Q: What does HSE06 give for Nb2Cr3Mo (space group R-3m)?
A: The calculated band gap is 0.0 eV.

Q: What does r2SCAN give for the BaCoSi2 (100) surface (space group Pmmn) (5.8 Å film)?
A: The calculated band gap is 0.0 eV.